[HSE06 on r2SCAN+rVV10 geometries] TiO2 (anatase, 16 f.u.) with W on 1 of the Ti sites and N on 2 of the O sites, Pm-symmetry configuration, lowest in energy of those found, stress σ = 0 (remark: not checked against measurements): theoretical band gap = 3.13 eV
[RPBE//r2SCAN+rVV10] SiO2(101) surface (α-cristobalite) bearing 4.9 OH/nm² as single silanols, reaction Hf-O-H* + SiH(NMe2)3 → Hf-O-SiH(NMe2)2* + HNMe2 (next cycle's ligand exchange; following O-H* + HfCl4 → O-HfCl3* + HCl and then O-HfCl3* + H2O → O-HfCl2(OH)* + HCl and then O-HfCl2(OH)* + H2O → O-HfCl(OH)2* + HCl and then O-HfCl(OH)2* + H2O → O-Hf(OH)3* + HCl; the grafted Hf is bonded to one O and one OH of the surface), in-plane supercell area 1.63 nm² (remark: r2SCAN+rVV10 missed its lab check on barriers): E_a,fwd, largest local-minimum-to-saddle rise = 0.66 eV, E_rev‡, largest minimum-to-saddle rise = 1.19 eV
[rev-vdW-DF2] N diffusion into the Si-terminated NbSi2(10-12) surface, most weakly bound atom of a 9.8 atoms/nm² N adlayer (10 per cell), the rest remaining adsorbed, from its most stable subsurface site within 2.15 Å of the surface to its most stable site at a depth of 2.15–4.3 Å (remark: not checked against measurements; the layer reconstructs the surface, and other reconstructions may be lower): ZPE-uncorrected overall barrier = 1.93 eV, shift in activation energy due to zero-point vibrations = -0.05 eV, attempt frequency at 300 °C = 1e+13 s⁻¹
[TASK on r2SCAN+rVV10 geometries] shorted metal-ferroelectric-metal structure of Pca2_1 HfO2(001) with Ti-terminated TiN(111) as top and bottom electrodes, 8 cation planes thick, rock-salt TiN strained to fit the film, abrupt single-domain model, polarization counted from cubic fluorite, with 1 O removed for each outermost cation at its top interface (remark: not checked against measurements; electrons in the film probably pin an interface's barrier): difference in average electron barrier height of the two interfaces (polarization up minus down) = -0.85 eV
[HSE06-D3(BJ)//r2SCAN+rVV10] monolayer MoSe2, etch step ClF3(g) → ClF2 (near the surface, with no covalent bond to it) + F (on 1 Se), where the ClF2 is held as an anion (ClF3 breaking its Cl-F bond), A_cell = 1.51 nm² (remark: not checked against measurements): E_ads of the reactant (negative if bound) = -0.34 eV, reaction energy ΔE_r (product relative to isolated reactants) = -0.86 eV
[rev-vdW-DF2] Co(acac)2 adsorbed on Co/Si-terminated CoSi(100) precovered with 6.4 Cl per nm², 1.56 nm² cell, acac: acetylacetonate: net atoms-in-molecules (AIM) charge of the adsorbate = 0.51 e, adsorption-induced work function change = -1.10 eV, highest harmonic wavenumber of the adsorbate = 3121 cm^-1
[HISS + one-dimensional multiphonon theory with HSE06 coupling] beta-trisilicon tetranitride, vacancy-Ti pair (Vac_N–Ti_Si), N site, CN = 3 (Si), d_avg = 1.73 Å, M = 1 μB (q = 0), 0 μB (q = -1) (remark: a lower electronic state was found; other routes probably dominate; such values missed their lab check badly, and real capture can be far faster): direct multiphonon electron capture cross-section at 300 K, charge state 0 = 8.1e-24 cm²
[r²SCAN] monoclinic hafnium(IV) oxide, vacancy-S pair (Vac_O–S_O), O sites with 3 Hf ligands, mean bond length 2.08 Å, and 3 Hf ligands, mean bond length 2.08 Å, net spin moment 1 μB when the charge is -1 and 0 μB when it is -2 (remark: it has rearranged away from the named sites; one charge is never the lowest (negative U); such values missed their lab check): relaxation energy in charge state -1, from the equilibrium geometry of charge state -2 = 0.68 eV, dimensionless Huang–Rhys coupling constant S for the defect relaxing in charge state -1 from its charge -2 geometry = 24, 1D effective phonon energy ħΩ, charge -1, -1/-2 CCD = 20 meV, relaxation energy in charge state -2, from the equilibrium geometry of charge state -1 = 0.56 eV, dimensionless Huang–Rhys coupling constant S for the defect relaxing in charge state -2 from its charge -1 geometry = 18, 1D effective phonon energy ħΩ, charge -2, -1/-2 CCD = 19 meV
[transition-state theory on PBEsol with r2SCAN+rVV10's prefactor] single Cu adatom at a type-A step edge (square microfacet) of Zn(0001) (remark: the same calculation in r2SCAN+rVV10 missed its lab check on barriers; the adatom is metastable, as it's lower once it enters or rearranges the surface): periphery-diffusion hopping rate per path along the foot of the step at 25 °C = 4.4e+06 s⁻¹, periphery-diffusion hopping rate per path along the foot of the step at 100 °C = 6.8e+07 s⁻¹, periphery-diffusion hopping rate per path along the foot of the step at 250 °C = 1.5e+09 s⁻¹, periphery-diffusion hopping rate per path along the foot of the step at 400 °C = 8.7e+09 s⁻¹
[r²SCAN] amorphous oxide of In and Zn in the atomic ratio 1:2, H atom (of a hydroxyl; nearest O at 0.970 and 2.08 Å; its O has In at 2.17 Å (which has 6 O), In at 2.18 Å (6 O), Zn at 2.19 Å (4 O)) at an O vacancy holding two H (charge +2; as one H on metal and a hydroxyl; the missing O was bonded to 1 In and 3 Zn; nearest metals Zn at 1.7 Å, In at 1.9 Å, Zn at 2.2 Å, Zn at 2.7 Å and In at 3.3 Å) (remark: such values missed their lab check, which had only other elements; a learned potential made the glass): ²H C_Q = 0.286 MHz, quadrupolar asymmetry = 0.04
[HSE06 on r2SCAN geometries] amorphous multicomponent oxide with In, Ga and Zn cations in a mole ratio of 1:4:1, Ga atom (bonded to 5 O; 3.91 Å from the defect) at an O vacancy holding two H (charge +2; as one H on metal and a hydroxyl; the missing O was bonded to 1 In, 1 Ga and 2 Zn; nearest metals Zn at 1.9 Å, Zn at 2.0 Å, Ga at 2.2 Å, In at 2.4 Å and Ga at 3.5 Å) (remark: such values missed their lab check; a learned potential made the glass; the structure isn't a minimum in HSE06): ⁷¹Ga quadrupolar coupling constant C_Q = 22.8 MHz
[HSE] α-diantimony tritelluride, interstitial Cu (Cu_i), μ_i = μ_i(pure element) for every species (remark: an unsure finite-size correction; a lower state may be missing; not checked against measurements): defect formation energy at the valence band maximum (q = +1) = 0.19 eV
[RPBE on r2SCAN+rVV10 geometries] a shorted capacitor of wurtzite Al0.67Sc0.33N (0001) on Mo(110) and under Ru(0001), 8 cation planes thick, ordered alloy with zigzag chains of the rarer cation, bcc Mo and hcp Ru strained to fit the film, abrupt single-domain model, polarized away from the top interface (remark: the same calculation in HSE06 missed its lab check): n-type SBH (polarization away from the interface) = 1.37 eV, Φ_n (P pointing toward the interface) = 1.20 eV, hole Schottky barrier height with polarization pointing away from the interface = 1.54 eV, hole barrier Φ_h at the interface with positive bound polarization charge = 1.71 eV
[HSE] an N dangling bond (backed by two Si) with S in place of the N near the interface of Si3N4 on Si(001), 4.1 Å into the amorphous Si3N4 from interface 2 (remark: one site in one model; shallow levels aren't counted): stable charge state throughout the Si band gap = 0.00 e
[rev-vdW-DF2//r2SCAN+rVV10] Ge(100)-2×1 with both atoms of every dimer capped by a single H, reaction Ge-H* + Ti(NMe2)4 → Ge-NMe2* + TiH(NMe2)3 (ligand's swap with surface hydrogen), in-plane supercell area 1.28 nm² (remark: not checked against measurements; a lower path may exist): activation energy with respect to the adsorbed reactant = 0.98 eV, TS energy vs. separated reactants = 0.41 eV, ΔE‡_rev (referenced to an intermediate) = 0.15 eV, energetic span of the reaction path, desorption included (largest rise from any state to a later one) = 1.42 eV
[r2SCAN on HSE06 geometries] rutile (titanium(IV) oxide), Pd-for-Ti substitution (Pd_Ti), charge -1, spin 1/2, about D2h symmetry, nucleus: Pd with 6 O at 2.02 to 2.11 Å, part of the defect and with the most spin: integrated spin magnetization in the atom's Voronoi volume = 0.580 electrons
[r2SCAN with a full core hole] amorphous multicomponent oxide with In, Ga and Zn cations in a mole ratio of 4:2:3, O atom (neighbours Zn at 1.94 Å (which has 4 O), Zn at 2.06 Å (4 O), In at 2.15 Å (5 O), In at 2.21 Å (5 O)), undefected host, quenched structure no. 5, broadening width 1 eV, energies corrected to reproduce the experimental peak in ZnO (remark: such values missed their lab check; a learned potential made the glass): photon energy of the 5th of 5 absorption maxima at the oxygen K edge = 546.4 eV
[r2SCAN+rVV10] amorphous phase of GeSe, reaction Ge-Se + HCl → Ge-Cl + H-Se of one molecule with one Ge-Se bond, bare site, one Ge–Se bond (2.55 Å, Ge–Se–Ge angle 107°) chosen for a low-lying TS, with 2 Se around the Ge to be attacked and 2 Ge around the leaving Se (remark: a learned potential made the glass): QTAIM charge of the attacked Ge center = 0.72 e, Bader charge on the leaving Se atom = -0.62 e
[r2SCAN molecular dynamics] initially clean W(110) with 21.2 H atoms added per nm², recoil ejection of WH from the surface, WH incl. shared ligands, outward surface-normal recoil of 10.95 eV (one trajectory), 10 W-W, 3 W-H, 1 H-W surface bonds, W 1.21 Å below the top atom, 0.85 nm² cell, 0 K, fragment: kicked atoms plus attached ligands, detached ones removed: Δz(t = 200.99 fs) of the outgoing fragment = 3.51 Å, Δz(t = 295.12 fs) of the outgoing fragment = 4.00 Å
[r2SCAN+rVV10 with HSE06 band edges] ordered Mg0.75Cd0.25Te (space group P-43m), Cu-for-Mg substitution (Cu_Mg), ordered alloy, under the most favorable growth conditions for the defect, Δμ_Cu = -0.07 eV and Δμ_Mg = -1.96 eV relative to the elemental phases (remark: not checked against measurements): defect formation energy at the valence band maximum (q = +1) = 0.66 eV, defect formation energy at the valence band maximum (q = 0) = 0.96 eV, defect formation energy at the valence band maximum (q = -1) = 1.89 eV, formation energy with the Fermi level at midgap = 0.51 eV
[HSE06 on r2SCAN geometries] amorphous multicomponent oxide with In, Ga and Zn cations in a mole ratio of 1:2:1, O atom (bonded to 2 Ga and 2 Zn at 1.89 to 2.04 Å), quenched structure 5, no defects (remark: such values missed their lab check; a learned potential made the glass): electric quadrupole coupling constant C_Q of the O-17 nucleus = -1.97 MHz
[r²SCAN] amorphous Ga-Zn oxide (Ga:Zn = 2:1), Ga atom (bonded to 5 O; to 4 O without the defect; 3.93 Å from the defect) at an O vacancy holding one H (charge +1; as H on metal; the missing O was bonded to 2 Ga and 2 Zn; nearest metals Ga at 2.2 Å, Zn at 2.4 Å, Ga at 2.4 Å, Zn at 2.6 Å and Ga at 3.5 Å) (remark: not checked against measurements; a learned potential made the glass; without the cell's charged background, about 0.2 eV higher per unit of positive charge; with the core hole its sign may differ): initial-state Ga 1s binding energy relative to the average for gallium in the defect-free film = 0.36 eV, initial-state Ga 1s core-level binding energy shift relative to the same atom in the defect-free structure = -0.21 eV
[HSE] V_C near the nitrided SiO2/4H-SiC interface on the polar faces, 5.8 Å into the 4H-SiC from interface 2, the C face, (000-1), of 4H-SiC against nitrided SiO2, at a site bonded to 4 Si, Fermi level at the VBM of 4H-SiC, against graphite (remark: one site in one model; not checked against measurements): formation energy, charge state +2 = 1.64 eV, formation energy, charge state +1 = 3.18 eV, formation energy, charge state 0 = 4.82 eV, formation energy, charge state -1 = 7.64 eV, formation energy, charge state -2 = 10.40 eV
[ωB97X-D3(BJ)] the transition state of the gas-phase protolysis Ni(CH2CHCH2)Cp + HN(CH3)2 → Ni(N(CH3)2)Cp + CH3CHCH2, singlet path: Ni-C distance (breaking bond) = 2.07 Å, Mayer bond order for the Ni-C bond being cleaved = 0.90, H-N distance (breaking bond) = 1.40 Å, Mayer bond order for the H-N bond being cleaved = 0.27, r(Ni–N) for the bond being formed = 1.88 Å, Mayer bond order of the forming Ni-N bond = 0.66